Calculated properties

We ran LDA on MgIr3 (space group Imm2) (-2.25% biaxial strain in the (001) plane, other dimensions held) and found that its N(E) within ~0.2 eV of EF is 0.420 states/eV per atom, its mean Fermi speed is 6.115 10⁵ m/s, its E_strained − E_unstrained is 32.38 meV/atom and its average in-plane stress (tensile positive) is -17.52 GPa.

When SrAgGaN (space group P4/nmm) (on the lattice of SrCuGaN) is calculated with r2SCAN (remark: doubtful), the N(E) within ~0.2 eV of EF is 0.214 states/eV per atom.

We ran MS0 on Ti₂Bi (space group I4/mmm) (+1% biaxial strain in the (100) plane) and found that its N(E) within ~0.2 eV of EF is 1.044 states/eV per atom.

When La₃RuZn₂ (space group P4/mmm) is calculated with OFR2, the N(E) within ~0.2 eV of EF is 1.060 states/eV per atom.

We ran HSEsol on ordered NbW₀.₅Mo₀.₅ (space group P4mm) and found that its N(E) within ~0.2 eV of EF is 0.501 states/eV per atom and its mean Fermi speed is 8.312 10⁵ m/s.

We ran HSE06 on Sr₂Ni₃P₄ (space group P-4m2) and found that its N(E) within ~0.2 eV of EF is 0.376 states/eV per atom.

We ran sX-LDA on tantalum tetraboride (space group P6₃/mmc) and found that its N(E) within ~0.2 eV of EF is 0.209 states/eV per atom.

We ran r2SCAN on Mn3Ru (space group Pm-3m) (remark: doubtful: a missing or small moment may come from starting with too little spin, or none) and found that its N(E) within ~0.2 eV of EF is 1.452 states/eV per atom.

We ran r2SCAN on CsAgAsCl₆ (space group C2) (+1% uniaxial strain along [001]) (remark: doubtful: the average over energy may be far from the value at the Fermi level itself, and can even change the other way) and found that its N(E) within ~0.2 eV of EF is 0.583 states/eV per atom.

We ran r2SCAN on HfSe (space group F-43m) and found that its N(E) within ~0.2 eV of EF is 1.331 states/eV per atom, its mean Fermi speed is 3.025 10⁵ m/s, its direction-averaged Drude plasma frequency is 3.611 eV, its direction-averaged ρλ is 11.86 10⁻¹⁶ Ω m² and its total energy with respect to the P-6m2 structure is 868.2 meV/atom.

We ran HSE06 on Hf₂ZrN (space group Immm) and found that its N(E) within ~0.2 eV of EF is 0.363 states/eV per atom and its mean Fermi speed is 4.411 10⁵ m/s.

We ran MS-B86bl on CaTi2Pt2 (space group I4/mmm) (on the lattice of CaZr2Pt2) and found that its N(E) within ~0.2 eV of EF is 0.649 states/eV per atom.